First-principles data

Task: estimate the r2SCAN result for wurtzite InSb (shear strain of +4.5% between the [0001] and [1-100] directions) (remark: doubtful: differences from other cells or methods may come from unequal k-meshes, smearings or other settings).
Answer: lowest optical phonon at the zone centre (negative if imaginary) 30.99 cm⁻¹

Task: estimate the PET-OMAD-S (machine-learned potential) result for Pb2Ge3 (Imma).
Answer: volume 30 Å³/atom